DFT results

Within DFT (r2SCAN), Si at the Σ3 (111)[1-10] symmetric tilt grain boundary in fcc Rh (substituting for Rh 2.2 Å from the boundary plane, one solute atom per 0.75 nm²) (remark: this method missed its lab check) is found to have an energy of the segregated solute minus that of the solute on a substitutional site in bulk Rh of -0.07 eV.